DFT results

Q: What does r2SCAN+rVV10 give for the reaction O-ZrI3* + NH3 → O-ZrI2(NH2)* + HI (co-reactant's ligand exchange; following O-H* + ZrI4 → O-ZrI3* + HI; the grafted Zr is bonded to one O and one OH of the surface) on (101) surface of α-cristobalite SiO$_{2}$ with 4.9 Q³ silanols per nm² (1.63 nm² cell)?
A: The saddle-point distance R(Zr···N) of the bond formed in the reaction is 2.14 Å, the saddle-point distance R(H···O) of the bond formed in the reaction is 1.11 Å, the saddle-point distance R(H···I) of the bond formed in the reaction is 1.73 Å, the saddle-point distance R(N···H) of the bond broken in the reaction is 1.43 Å, the saddle-point distance R(O···H) of the bond broken in the reaction is 1.55 Å and the saddle-point distance R(Zr···I) of the bond broken in the reaction is 4.18 Å.